First-principles data

formula & space group & functional & result \\
\hline
A15 Ta3Au & - & r2SCAN & VRH shear modulus G 78.66 GPa; modulus of elasticity (Hill average) 210.4 GPa; elastic stiffness constant C11 419.7 GPa; elastic stiffness constant C12 114.0 GPa; elastic stiffness constant C44 48.71 GPa; isotropic Poisson ratio (VRH) 0.338 \\
orthorhombic HfZr2CN2 & Imm2 & PET-OMAD-S (machine-learned potential) & VRH shear modulus G 150.6 GPa; modulus of elasticity (Hill average) 372.2 GPa \\
cubic ordered GaAs0.75P0.25 & P-43m & PBE+D3(BJ) & VRH shear modulus G 43.46 GPa; modulus of elasticity (Hill average) 108.9 GPa; highest zone-center phonon frequency of the computed cell 346.4 cm^-1; enthalpy of mixing ΔH_mix from the F-43m end members GaAs and GaP 5.473 meV/atom; isotropic Poisson ratio (VRH) 0.253; empirical Vickers hardness estimate 6.562 GPa \\
KRbHfCl6 & F-43m & SevenNet-0 (machine-learned potential) & VRH shear modulus G 3.93 GPa; modulus of elasticity (Hill average) 10.41 GPa; highest zone-center phonon frequency of the computed cell 314.1 cm^-1; isotropic Poisson ratio (VRH) 0.326; polycrystalline longitudinal sound velocity 2.205 km/s; polycrystalline shear wave velocity 1.120 km/s \\
Cd3ZnS2Te2 & Cmm2 & PET-MAD-S 1.6 (machine-learned potential) & VRH shear modulus G 17.54 GPa; modulus of elasticity (Hill average) 47.05 GPa; highest zone-center phonon frequency of the computed cell 256.4 cm^-1; isotropic Poisson ratio (VRH) 0.341; polycrystalline longitudinal sound velocity 3.710 km/s; polycrystalline shear wave velocity 1.822 km/s \\
CsTlClI & P4mm & PET-OMat-S+D3(BJ) (machine-learned potential) & VRH shear modulus G 3.45 GPa; modulus of elasticity (Hill average) 9.42 GPa; elastic stiffness constant C11 21.96 GPa; elastic stiffness constant C12 15.53 GPa; elastic stiffness constant C13 3.40 GPa; elastic stiffness constant C33 20.12 GPa \\
orthorhombic Pd3Au2Ag & Amm2 & EAM (force field) & VRH shear modulus G 38.80 GPa; modulus of elasticity (Hill average) 108.0 GPa; highest zone-center phonon frequency of the computed cell 179.4 cm^-1 \\
Ga2Al5PAs6 & Cm & GFN1-xTB (tight binding) & VRH shear modulus G 30.14 GPa; modulus of elasticity (Hill average) 78.24 GPa; highest zone-center phonon frequency of the computed cell 405.6 cm^-1; isotropic Poisson ratio (VRH) 0.298; empirical Vickers hardness estimate 4.552 GPa; polycrystalline longitudinal sound velocity 5.094 km/s \\